1. SiHOCH(CH3)2 on a C54 TiSi2(131) surface terminated by both Si and Ti atoms (indexed with a < b < c): rev-vdW-DF2 d_Si–H of the adsorbed species 1.51 angstrom